| crystal | space group | case | functional | total energy per atom referenced to zero strain [meV/atom] | tension-positive uniaxial stress [GPa] |
|---|---|---|---|---|---|
| In2Ga2BAs5 | Cm, no. 8 | under uniaxial strain of +1% in the [100] direction | MACE-MPA-0 (machine-learned potential) | 0.665 | 0.891 |